Simulation summary

* Mn2TcSi (#139): r2SCAN meta-GGA maximum on-site magnetic moment 3.24 μ_B, magnetization 0.07 T, abs((N_↑ − N_↓)/(N_↑ + N_↓)) at EF 33 %, energy advantage of parallel spin alignment over the best alternative arrangement -67 meV per magnetic atom